Computed values

r2SCAN meta-GGA gives Fe$_2$RhPt$_3$ (#65) a formation energy from the elements of -0.28 eV/atom.